{"formula": "SnZn₂SiP₄", "sg": "I4̄", "xc": "r2SCAN+rVV10", "E_f [eV/atom]": -0.32}
{"formula": "Mg₄Y₄Nd₈O₂₀BrCl₃", "sg": "P1", "xc": "r2SCAN+rVV10", "bulk modulus K [GPa]": 91}
{"formula": "AgAl5S8", "sg": "F-43m", "xc": "HSE06", "V/N [A^3/atom]": 18.5}
{"formula": "ScZrNi6", "sg": "P-6m2", "case": "(0001) surface", "xc": "r²SCAN", "surface formation energy [J/m²]": 2.12}
{"formula": "Tl₂Hf₅B₈", "sg": "P6̄m2", "xc": "r²SCAN", "E_f [eV/atom]": -0.82}
{"formula": "AlGaBeO₄", "sg": "Pnma", "xc": "r²SCAN", "bulk modulus K [GPa]": 229}
{"formula": "Ta₂Sc₇RbB₁₆O₂", "sg": "P2/m", "xc": "r2SCAN+rVV10", "crystal density [g/cm^3]": 5.58, "decomposition energy (negative if stable) [meV per atom]": 37, "crystal binding energy relative to isolated atoms [eV/atom]": 6.71, "density of states at the Fermi level [per eV per atom]": 0.16}
{"formula": "Ta₃HfGe₂C₃", "sg": "P3m1", "xc": "r2SCAN+rVV10, with faces that a learned potential relaxed and DFT didn't", "5 nm particle formation energy from slabs optimized with a machine learning potential rather than DFT [eV/atom]": -0.420}
{"formula": "Ni₂V₅Si", "sg": "Pmm2", "xc": "r²SCAN", "crystal density [g/cm^3]": 6.80, "decomposition energy (negative if stable) [meV per atom]": 49, "crystal binding energy relative to isolated atoms [eV/atom]": 4.97, "density of states at the Fermi level [per eV per atom]": 0.83}
{"formula": "Sc7Al", "sg": "P-3m1", "xc": "r²SCAN", "remark": "the magnetic order is undecided", "net magnetic moment μ [Bohr magnetons per atom]": 0.23}
{"formula": "Te₂₄O₄₉", "sg": "P1", "xc": "derived from HSE06, and from the study of self-trapping (r2SCAN+rVV10, with the carrier's self-interaction removed), with any spin-orbit correction", "calculated bandgap with any SOC correction, minus the depth of the hole polaron level [eV]": 1.65}
{"formula": "MgCaBaTe₃", "sg": "Cmcm", "xc": "r2SCAN+rVV10", "E_f [eV/atom]": -1.67}
{"formula": "CuZn₇Ge₇TaO₂₄", "sg": "P1", "xc": "r2SCANh", "E_f [eV/atom]": -1.74}
{"formula": "Sn₂O(SO₄) (ditin(II) oxide sulfate)", "sg": "P4̄2₁c", "case": "(100) slab", "xc": "r²SCAN", "surface formation energy [J/m²]": 0.30}
{"formula": "Cu4NiGa3Te8", "sg": "P-4", "xc": "r²SCAN", "shear modulus [GPa]": 25, "Young's modulus E [GPa]": 64}
{"formula": "Ag2MoO4", "sg": "Pnma", "case": "(010) surface, slab: large", "xc": "the study of adsorption in HSE06+D4 (starting from r2SCAN+rVV10's structures)", "HSE06-D4 adsorption energy of CO [eV]": -0.83}
{"formula": "Sn₂MgCa₂S₅", "sg": "R3̄m", "xc": "r2SCAN+rVV10", "static permittivity ε_s in the screened Coulomb potential of a point charge": 49.3}
{"formula": "Nb₂NaO₅", "sg": "Cmcm", "xc": "r²SCAN", "calculated E_gap [eV]": 0.00}
{"formula": "Zn₉InC₁₀N₂₀", "sg": "P1", "xc": "r²SCAN", "net magnetic moment μ [Bohr magnetons per atom]": 0.00}
{"formula": "Ni4GeP", "sg": "Pnma", "xc": "r²SCAN", "net magnetic moment μ [Bohr magnetons per atom]": 0.00}
{"formula": "NiAl2TiO6", "sg": "R3", "case": "(01-15) surface", "xc": "r2SCAN+U", "surface formation energy [J/m²]": 1.58}
{"formula": "Hf8O13Se3", "sg": "P1", "xc": "r²SCAN", "E_f [eV/atom]": -3.25}
{"formula": "AgLi₄I₅", "sg": "I4̄", "xc": "r2SCAN+rVV10", "crystal density [g/cm^3]": 3.94, "decomposition energy (negative if stable) [meV per atom]": 7, "crystal binding energy relative to isolated atoms [eV/atom]": 2.83}
{"formula": "Nb₂O₃ (niobium sesquioxide)", "sg": "R3̄", "case": "(101̄1) slab", "xc": "r²SCAN", "r2SCAN-calculated energy of nondissociative adsorption of CH₄ [eV]": -0.23}
{"formula": "chalcopyrite cadmium tin diarsenide", "experimental value": "band gap = 0.26 eV (chalcopyrite)", "xc": "HSE06", "calculated E_g (direct) [eV]": 0.27, "calculated E_g (with SOC) [eV]": 0.19}
{"formula": "LaO (lanthanum monoxide)", "sg": "P3m1", "case": "(101̄3) slab", "xc": "r²SCAN", "surface formation energy [J/m²]": 1.04}
{"formula": "WLaBaNaO₆", "sg": "Pnnn", "xc": "HSE06", "calculated E_g (direct) [eV]": 4.13, "calculated E_g (with SOC) [eV]": 4.05}
{"formula": "Au₂TaTi₂HfN₂", "sg": "P2₁/m", "xc": "r²SCAN", "V/N [A^3/atom]": 14.4}
{"formula": "GeSiTe₂Se₂", "sg": "C2", "xc": "r2SCAN+rVV10", "calculated E_gap [eV]": 0.95}
{"formula": "Be₃Tc", "sg": "P6₃/mmc", "xc": "r²SCAN", "V/N [A^3/atom]": 9.5}
{"formula": "GdLi₃N₂", "sg": "Ia3̄", "xc": "r2SCAN+rVV10", "shear modulus [GPa]": 42, "Young's modulus E [GPa]": 109}
{"formula": "Ba3ZnO4", "sg": "P4/mmm", "xc": "r²SCAN", "crystal density [g/cm^3]": 5.93, "decomposition energy (negative if stable) [meV per atom]": 58, "crystal binding energy relative to isolated atoms [eV/atom]": 4.84}